DFT results

the dissociation of aqueous [TiO(C$_{2}$H$_{5}$NO$_{2}$)(H$_{2}$O)$_{4}$]²⁺ into [Ti(C$_{2}$H$_{5}$NO$_{2}$)(OH)$_{3}$(H$_{2}$O)$_{2}$]⁺ and H⁺ (ligand, in any protonation state: glycinate) was studied in ωB97M-V/SMD//B3LYP-D4 with no outer waters and a literature proton hydration energy (remark: this method missed its lab check; the method's mean absolute error on like measurements is 4.1 log units), where its acid dissociation constant (pKa) at 25 °C equals -4.2 and its Δ$_{r}$G° at 25 °C equals -24.2 kJ mol⁻¹.